DFT results

ordered TiMn₂Sn₀.₅Ge₀.₅ (P4/mmm, #123) was studied in GGA-PBEsol, where its D_calc equals 8.09 g/cm³, its ΔE vs. competing phases equals 83 meV per atom and its total density of states (TDOS) at E_F equals 0.79 per eV per atom.
AlBe₂O₂N (Cmc2₁, #36) was studied in r²SCAN, where its net magnetic moment μ equals 0.00 μB/atom.
CrPoI (F4̄3m, #216) was studied in r2SCAN+rVV10, where its largest local moment equals 3.43 Bohr magnetons, its magnetization equals 0.00 T and its energy advantage of parallel spin alignment over the best alternative arrangement equals -35 meV per magnetic atom.
RhSc₂O₅ (P3̄c1, #165) was studied in r²SCAN, where its E_f equals -2.65 eV atom⁻¹.
Within r²SCAN, Hf₂GeO₆ (C2/c, #15) is found to have a D_calc of 9.12 g/cm³, a ΔE vs. competing phases of 11 meV per atom and an E_coh per atom of 6.88 eV atom⁻¹.
Within r2SCAN+rVV10, Mo₂PtCuS₆ (P3̄m1, #164) (remark: the magnetic order is undecided) is found to have a largest local moment of 0.25 Bohr magnetons, a magnetization of 0.05 T, a magnitude of the spin polarization at the Fermi level of 29 % and an energy advantage of parallel spin alignment over the best alternative arrangement of 1 meV per magnetic atom.
The (102) surface of CdSnSb2 (P-4m2) was studied in r2SCAN+rVV10, where its surface energy equals 0.55 J/m².
Within the learned potential PET-MAD, at its own relaxed structure and not DFT's, AgNaO₂ (P2₁/c, #14) is found to have a MLIP-relaxed volume of 12.34 Å3/atom, a formation energy from a machine learning potential at its own optimized geometries of -0.834 eV atom⁻¹ and an energy relative to competing phases from a machine-learning potential at its own optimized geometries of -85 meV per atom.
VLiTe₂ (C2/m, #12) (double counting: fixed, bands: r2scan, kelvin: 600) was studied in r2SCAN+DMFT at 600 K with a fixed double counting, paramagnetic, where its DMFT-calculated electronic gap of the paramagnet equals 0.0 eV, its DMFT long-time local moment along one axis in the paramagnetic state, maximum over sites equals 2.30 Bohr magnetons and its maximum DMFT instantaneous local moment √⟨m_z²⟩ equals 2.62 Bohr magnetons.
Within r2SCAN+DMFT at 600 K with a fixed double counting, paramagnetic, NiMo6Te6 (C2/m) (double counting: fixed, bands: r2scan, kelvin: 600) is found to have a DMFT long-time local moment along one axis in the paramagnetic state, maximum over sites of 0.72 Bohr magnetons.
MnK₂O₄ (Pnma, #62) was studied in a test of r2SCAN+U's magnetic order (no splitting calculated), where its average altermagnetic splitting ⟨ΔE⟩ from HSE06 equals 0.000 eV.
Within r²SCAN, Ni₅MgSc (P3̄m1, #164) is found to have an average volume per atom of 12.8 Å3/atom.